With r2SCAN+rVV10, we obtain for a Cl atom (bonded to 3 Ta of the surface) of reacted TaCl5 (split into Cl3Ta (on Ta) and 2 × Cl (on Ta)) on Ta(110) (clean surface) (coverage 0.81 × 10¹⁴ cm⁻²) (remark: other products may be lower) a shortest Cl–Ta bond length to the surface of 2.55 Å, a max. Cl-Ta bond length (adsorbate-substrate) of 2.58 Å and a vertical distance above the highest heavy atom of the adsorbate-free surface of 1.9 Å.
Calculations on a substrate-free Hf₀.₅Zr₀.₅O₂ film with a thickness of 10 cation layers, cut parallel to the (111) plane of the polar Pca21 crystal (P along c, Hf and Zr ordered on alternate planes, F⁻ adsorption on the positive side and F-for-O substitution on the negative side, 1 of each per 45 Å²) with one-shot HSE06 on r2SCAN+rVV10 orbitals and geometries (remark: not checked against measurements) yield a surface energy (mean of both faces, relative to the crystal and free HF and H2O at 0 K) of 0.77 J/m2, a relative energy (references: monoclinic P21/c bulk, free HF and free H₂O, 0 K) of 175.2 meV per cation, a bulk energy of the parent phase with respect to monoclinic P21/c bulk of 66.1 meV per cation, a formation energy per surface charge pair from the bare film and HF, with H₂O as byproduct (negative values are favorable) of -3.724 eV and an ionisation energy change ΔIE from the bare film (bulk band-edge reference, two-face average) of 0.10 eV.
Calculations on an O atom (bonded to 3 In; 3.26 Å from the defect) at an O vacancy (charge +2; the missing O was bonded to 4 In; nearest metals In at 2.3 Å, In at 2.5 Å, In at 2.5 Å, In at 3.1 Å and In at 3.6 Å) in a-In–Ga–Zn–O with cation ratio In:Ga:Zn = 10:1:1 with LAK on r2SCAN geometries (remark: such values missed their lab check; a learned potential made the glass) yield a ¹⁷O quadrupole coupling constant (C_Q) of 4.79 MHz.
With transition-state theory on HSE06-D3(BJ)//r2SCAN+rVV10 with a CCSD(T) cluster correction, we obtain for the etch step (*N)2SiF2 + HCl(g) → (*N)SiClF2 + *NH (HCl breaking the Si-N back bond; once the site has reacted with 1 HF; the site also has a dative bond to *NH2) on β-Si3N4(0001) with 6.0 F and 6.0 NH per nm² (1.50 nm² cell) (remark: r2SCAN+rVV10 missed its lab check on barriers) a log10 of the rate of passage through the TS in s⁻¹ per free site from the gas-phase reactant at 1 Torr and 25 °C of -34.2, a log10 of the rate of passage through the TS in s⁻¹ per free site from the gas-phase reactant at 1 Torr and 250 °C of -18.7, a log10 of the rate of passage through the TS in s⁻¹ per free site from the gas-phase reactant at 1 Torr and 600 °C of -10.4, a log10 of the elementary-step rate constant in s⁻¹ from the adsorbed state at T = 25 °C of -29.4, a log10 of the elementary-step rate constant in s⁻¹ from the adsorbed state at T = 250 °C of -12.0 and a log10 of the elementary-step rate constant in s⁻¹ from the adsorbed state at T = 600 °C of -2.8.
Calculations on an ordered monolayer of the thiol C12H26S (R-SH → RS* + ½ H2, R = dodecyl) on unmodified nickel (111) (3.85 × 10¹⁴ molecules/cm², 1 per cell) with BEEF-vdW on rev-vdW-DF2 geometries (remark: not checked against measurements; uncertain by about 0.2 μB) yield a coating-induced spin moment change of the ferromagnetic slab of -0.4 μB per molecule.
Calculations on Ge (Fd-3m) with V on 3.12% of the Ge sites (1.4×10²¹ cm⁻³) (periodic array of neutral dopants, at the undoped r2SCAN lattice, no spin-orbit coupling, conduction band edge taken at L) with TASK on r2SCAN geometries (remark: not checked against measurements) yield an E_V − E_F (undoped host with the same number of holes in jellium) of 0.540 eV.
Calculations on the band of the bend of NH bonded to three Hf (mixed with the twist of NH2 bonded to two Hf; bend of OH bonded to three Hf; the lower in wavenumber of 2 such; 2 modes per cell) at the reacting site after the step N-H* + HfCl4 → N-HfCl3* + HCl on aminated monoclinic-phase HfO₂(001) surface with 3.8 nm⁻² bridging NH₂ plus 3.8 nm⁻² bridging OH (slab model with a cell area of 1.1 nm²) with DFT-PBEsol (remark: such values missed their lab check in r2SCAN+rVV10; the product may have lower forms) yield an intensity-weighted average harmonic wavenumber of 683 cm^-1.
Calculations on rs-AlN with 12.5 cation% Be and 12.5 cation% Ge (0 GPa, Al₃₆Be₆Ge₆N₄₈ quasirandom supercell, single configuration) with HSE06 on r2SCAN+rVV10 geometries (remark: this method missed its lab check) yield a computed bandgap (counting any defect levels) of 4.06 eV.
Calculations on the dissociation of adsorbed CNH₂ into adsorbed NH₂ and adsorbed carbon on the Mo/Si-terminated tetragonal MoSi₂(110) surface with harmonic transition-state theory on optB88-vdW//rev-vdW-DF2 (remark: the same calculation in rev-vdW-DF2 missed its lab check on barriers) yield a log10 of the forward rate constant in s⁻¹ at 200 °C of 1.7, a log10 of the forward rate constant in s⁻¹ at 300 °C of 3.8, a log10 of the forward rate constant in s⁻¹ at 400 °C of 5.3 and a base-10 logarithm of the per-site reverse rate constant in s⁻¹ at 300 °C and unit coverages of 0.4.
With DFT-r2SCAN, we obtain for Ga diffusion along the coincidence interface of Cu(111) with N-terminated TiN(111) (matched at 4:3 surface cells, rotated by 30°, TiN strained by -2.4% and -2.4%) (remark: this method missed its lab check; an idealized interface) an Arrhenius activation energy for diffusion along [-101], including any point-defect formation term of 0.86 eV, an Arrhenius activation energy for diffusion along [1-21], including any point-defect formation term of 0.86 eV, an activation energy in the easiest direction minus the bulk value of -1.01 eV and a Q_gb,min − Q_bulk + E_seg of -0.99 eV.
Calculations on Me-amd adsorbed on Ru(10-15) precovered with 3.0 O per nm² (1.35 nm² cell, Me-amd: N,N'-dimethylacetamidinate) with rev-vdW-DF2 yield a shortest N-Ru distance (adsorbate N, surface Ru) of 2.04 Å, a length of the longest C-N bond within the adsorbed species of 1.46 Å and an intramolecular C–C bond length of the adsorbed species of 1.51 Å.
With DFT-HSE06, we obtain for interstitial O near the interface of SiO2 on 4H-SiC(11-20) (1.0 Å into the amorphous SiO2 from interface 2, bonded to 2 Si at charge +2, bonded to 2 Si at charge -2) (remark: one site in one model; includes a wider rearrangement of the stack; the defect moves or rebonds away from this site; its depth differs with its charge; this method missed its lab check; includes rebonding) a vertical transition level for charge 0 to +1 above the VBM of 4H-SiC of -0.01 eV, an E_rel (q: 0 → +1, after the vertical transition) of 2.11 eV and a ΔQ (+1/0) of 13.1 amu^½ Å.
Calculations on Ir on Ti's site in tetragonal SrTiO3 (space group I4/mcm) (charge +1, spin 1, about C1 symmetry, nucleus: Sr with 12 O at 2.64 to 2.87 Å, 3.4 Å from the atom with the most spin) with PBEsol on HSE06 geometries (remark: some of the distortion may be the host's own; the isotropic part lacks core polarization) yield an isotropic hyperfine interaction constant A_iso for ⁸⁷Sr of -1.05 MHz and an axial hyperfine constant b(⁸⁷Sr) (with A∥ = a + 2b) of -0.22 MHz.
With ωB97M-V/SMD//B3LYP-D4, we obtain for acid hydrolysis of the Zr–O bond in the ZrO₂ cluster model ZrF₃-OZr(OH)₃ by aqueous H₃O⁺ (reactants plus 3 explicit H2O, etchant conc. 1 M, hydrolysis route) (remark: this method missed its lab check; the metal has fewer neighbors than in many solids, so may react far more easily than its film; the metal may hold too few waters; ωB97M-V's barriers on metals are below measured ones; forms with a further bridge, which can be much lower, were left out) a gas-phase electronic contribution to the activation free energy at 25 °C of 62.1 kJ mol⁻¹, a continuum solvation contribution to the Gibbs energy of activation at 25 °C of 8.3 kJ mol⁻¹, a zero-point component ΔE_ZPE of the Gibbs activation energy at 25 °C of -9.7 kJ mol⁻¹, a thermal enthalpy contribution to the Gibbs free energy of activation at 25 °C of -0.9 kJ mol⁻¹ and an activation entropy term −TΔS‡ at 25 °C of -0.2 kJ mol⁻¹.
With LAK on r2SCAN geometries, we obtain for an O atom (bonded to 3 Ga at 1.85 to 1.94 Å) (the higher in coupling of 2 such) in amorphous ternary oxide containing indium and gallium in a mole ratio of 1 to 5 (sample 5, generated by quenching, no defect introduced) (remark: such values missed their lab check; a learned potential made the glass) a ¹⁷O quadrupole coupling constant (C_Q) of 6.10 MHz.
Calculations on an O atom (bonded to 1 In, 1 Ga and 1 Zn; 2.86 Å from the defect) at interstitial H (charge -1; as H on metal; nearest metals Ga at 1.7 Å, In at 2.1 Å, Zn at 3.5 Å, Ga at 3.6 Å and Ga at 3.8 Å) in a-In–Ga–Zn–O with cation ratio In:Ga:Zn = 1:2:1 with DFT-r2SCAN (remark: not checked against measurements; a learned potential made the glass; usually not the lowest form at this charge; includes a lasting rearrangement of the glass; without the cell's charged background, about 0.2 eV higher per unit of positive charge; with the core hole its sign may differ) yield an initial-state chemical shift of the O 1s binding energy from its mean in the defect-free film of -0.45 eV and a ΔE_B(O 1s, initial state) with respect to the same site in the defect-free cell of -0.67 eV.